Compound, Space group, Functional, Remark, Result
Cu2Ga2Se3S, C2, GGA-PBEsol, without LO-TO splitting, highest zone-center phonon 322 cm⁻¹
cesium dibromoiodide (CsIBr2), R-3m, AFQMC, -, cohesive energy 2.358 eV/atom
Sc2PdCu, P4/mmm, GGA-PBEsol, -, volume 17.0 Å³ per atom
HfV2C2, Immm, HSE06, -, volume 11.9 Å³ per atom
ScGaAl2N4, P2/m, DD-r2SCANH, -, computed smallest direct gap 3.288 eV
MgInZr8Au2, I4/mmm, optB88-vdW, -, density of states within about 0.4 eV of the Fermi level 0.890 states/eV per atom
V2FePd5, I4/mmm, SevenNet-0 (machine-learned potential), -, formation energy -0.18 eV per atom
Li4MgZn3As4, P-43m, r²SCAN, -, hole mass (harmonic mean over directions) 0.204 m_e; energy of mixing from LiMgAs and LiZnAs in the F-43m structure 12.43 meV/atom